Stillinger-Weber (force field) predicts that Hg2 S1 Te3 Zn2 (No. 160) has a VRH shear modulus G of 16.44 GPa, a Hill Young's modulus E_H of 44.61 GPa, a second-order elastic constant C11 of 69.60 GPa, a second-order elastic constant C12 of 40.55 GPa, a second-order elastic constant C13 of 40.53 GPa and a second-order elastic constant C33 of 88.01 GPa.
PET-OMat-S (machine-learned potential) gives Co3 Nb1 Ni3 Ta1 (No. 38) a VRH shear modulus G of 99.56 GPa, a Hill Young's modulus E_H of 260.1 GPa, a Poisson's ratio (Hill) of 0.306, a v_L (polycrystal) of 5.767 km/s, a polycrystalline transverse sound velocity of 3.048 km/s and a Debye temperature from elastic constants of 441.4 K.